Calculated properties

Ru(Me-amd)2(CO)2 adsorbed on Ru(10-15) precovered with 5.9 Al per nm², 1.69 nm² cell, Me-amd: N,N'-dimethylacetamidinate; rev-vdW-DF2; shortest adsorbate-to-substrate Ru–Al bond distance: 2.69 Å; d_min(Ru_ads-Ru_surf): 2.83 Å; shortest adsorbate-to-substrate N–Al bond distance: 1.95 Å; shortest adsorbate-to-substrate N–Ru bond distance: 2.31 Å; shortest adsorbate-to-substrate C–Ru bond distance: 2.00 Å; shortest adsorbate-to-substrate O–Al bond distance: 1.97 Å
Ru(tmm)(CO)2 adsorbed on Al/Ru-terminated RuAl(110), tmm: trimethylenemethane; rev-vdW-DF2; shortest adsorbate-to-substrate Ru–Al bond distance: 2.51 Å; d_min(Ru_ads-Ru_surf): 2.74 Å; shortest adsorbate-to-substrate C–Ru bond distance: 2.08 Å; shortest adsorbate-to-substrate C–Al bond distance: 2.30 Å; shortest adsorbate-to-substrate O–Ru bond distance: 2.31 Å; maximum Ru–C bond distance in the adsorbate: 2.09 Å